| compound | symmetry | case | measured | method | result |
|---|---|---|---|---|---|
| Sc₃RhO | #63 | Hᵢ center | - | PBEsol | binding energy of a single interstitial H atom 0.90 eV; relaxation volume of one H interstitial 1.6 Å3; change in total magnetization of the cell upon insertion of one H atom 0.00 μB |
| LaWN3 | R3c | - | - | HSE06 | formation energy per atom -1.0 eV atom⁻¹ |
| (101̄1) HfRhGa surface | #189 | - | - | r²SCAN | surface energy per unit area 1.9 J/m^2 |
| ilmenite-type calcium stannate | - | - | CaSnO3 (perovskite type, Pnma): density = 5.572 g/cm³ (X-ray cell volume) | r2SCAN+rVV10 | density 5.18 g/cm3; decomposition energy ΔEd (compound minus competing phases) 24 meV/atom; cohesion energy 5.40 eV atom⁻¹ |
| Ba₃MgSn₃ | #12 | - | - | r2SCAN+rVV10 | modulus of rigidity 21 GPa; Young's modulus E 53 GPa |
| HfTi₄N₄ | #87 | - | - | r2SCAN+rVV10 | average volume per atom 11 A^3/atom |
| triiron nitride | #20 | - | - | r²SCAN | formation energy per atom 0.0 eV atom⁻¹ |
| Bi₂TeO₆ | #15 | - | - | HSE06 | average volume per atom 16 A^3/atom |
| S12A7 | #82 | Cuᵢ center | - | the study of a defect (r2SCAN, against HSE06's band edges) | defect formation energy (DFE) with EF at the center of the band gap, under defect-favoring growth conditions 0.71 eV; interstitial formation energy at mid-gap (elemental reference) 0.71 eV |
| TiTa2C3 | Immm | neutral C vacancy, C-rich | - | r²SCAN | E_form 0.6 eV |
| (310) Lu₂Au₂Sn surface | #127 | - | - | r²SCAN | surface energy per unit area 1.1 J/m^2 |
| MgCoNi | Cmcm | elements: metals | - | r²SCAN | lowest antisite pair formation energy 0.01 eV |
| LaC₂BrO₆ | #15 | - | - | r2SCAN+rVV10 | density 3.90 g/cm3; decomposition energy ΔEd (compound minus competing phases) 49 meV/atom; cohesion energy 5.69 eV atom⁻¹ |
| Sr3Cu2Sc2O5S2 | I4/mmm | - | - | DD-r2SCANH with spin-orbit coupling | offset of the lowest direct gap above the band gap computed with DD-r²SCANH 0.00 eV |
| cesium tetratitanate | #12 | - | - | HSE06 | formation energy per atom -3.0 eV atom⁻¹ |
| beta-stannous fluoride | #19 | - | - | r2SCAN+rVV10 | net magnetization 0.0 μB per atom |